First-principles data

At the PBEsol level, KLaSSe (space group R3m) shows a formation energy of -1.86 eV per atom.

According to WC, CaFeC (space group P4/nmm) has a density of states within about 0.4 eV of the Fermi level of 0.696 states/eV per atom.

At the vdW-DF3-opt1 level, Cd4SeTe3 (space group Pm) ((001) biaxial strain, ε = -0.5%) shows a calculated band gap of 0.28 eV.

At the PBEsol level, TiRh2Al (space group P4/mmm) (remark: without LO-TO splitting) shows a highest zone-center phonon frequency of 364 cm⁻¹.

According to r2SCAN, InAlO3 (space group R3c) has a hole mass (harmonic mean over directions) of 2.754 m_e.

According to r2SCAN, SrAl2C2 (space group P-3m1) (+0.8% biaxial strain in the (0001) plane) has a strain normal to the (0001) plane of -0.282 %.

According to HSE06, Sn4CGe3 (space group P-4m2) has a formation energy of 0.41 eV per atom.

At the HSE06 level, GaAlN2 (space group R-3m) (strained +4.5% in shear between [0001] and [1-100]) shows a calculated smallest direct gap of 3.876 eV.